Simulation summary

crystal	symmetry	system	functional	theoretical E_g [eV]
CaIrSn	-	slab model of the (100) surface, about 11 Å thick (on the ordered crystal's own axes)	WC	0.00
CoHfSi2(001) surface	No. 63	13.6 Å film	HSE06 hybrid DFT	0.00